DFT results

GGA-PBEsol run on PtCoOSe [R3m] finished: V/N = 13.5 Å³ per atom
HSE06@PBE run on ordered Cd0.5Zn0.5S(11-20) slab [R3m, no. 160], 5.9 Å thick film finished: calculated electronic band gap = 3.08 eV
revPBE run on cubic Laves phase ZrW2, V_Zr (q = 0) center, 24-site supercell finished: density of states within about 0.4 eV of the Fermi energy = 0.763 states/eV per atom
MACE-MPA-0 (machine-learned potential) run on Ti3AlO6 (titanium aluminum oxide) [R3, no. 146] finished: ΔHf = -3.01 eV per atom
DFT-LDA run on InGaScAlO6 [Cm, no. 8] (remark: doubtful: the cell and its end members may not have kept one structure) finished: mixing energy relative to InGaAl2O6 and InGaSc2O6 in the Cm structure = 80.23 meV/atom
HSE06@PBE run on In2Al3GaN6 (indium aluminum gallium nitride) [Cm, no. 8] finished: calculated electronic band gap = 2.67 eV
GGA-PBE run on zirconium carbide(11-20) slab [R3m, no. 160], 4.9 Å thick film finished: calculated electronic band gap = 0.00 eV
r²SCAN run on ordered Sn0.125Ge0.625Si0.25 [P3m1, no. 156], As_Sn center, 1 out of 4 finished: substitutional energy = 0.12 eV
PBE+D3(BJ) run on ordered Si1.5Ge0.5C [Imm2, no. 44] (remark: doubtful: it includes the strain energy of another functional's geometry) finished: ΔHf = 0.09 eV per atom
HSE run on TiGe2O6 [C2, no. 5] finished: calculated smallest valence-to-conduction band gap at the same k-point = 5.848 eV
GGA-PBEsol run on BiSbTeSe2, nanosheet (remark: doubtful) finished: conduction band minimum below the vacuum level = 5.08 eV
GGA-PBEsol run on intermetallic Au5CoSn6 [P-3m1, no. 164], Co_i (q = 0) center, 36-site supercell finished: density of states within about 0.4 eV of the Fermi energy = 0.473 states/eV per atom
PBE+D4 run on Ag2CuSb (silver copper antimonide) [Pmn21, no. 31], (010) face, 10.3 Å thick film finished: workfunction = 4.45 eV
GFN1-xTB (tight binding) run on NbMoS2Se2 [P-6m2, no. 187] (remark: doubtful: it relaxed to a cell whose proportions differ from the given one's by over 8%) finished: V/N = 17.6 Å³ per atom
DFT-LDA run on Re3N [Amm2], under +3% of biaxial strain in the (11-20) plane finished: density of states within about 0.4 eV of the Fermi energy = 0.474 states/eV per atom
DFT-LDA run on InGaN2 [Cm], (010) surface, 10.1 Å film finished: valence band maximum below the vacuum level = 5.88 eV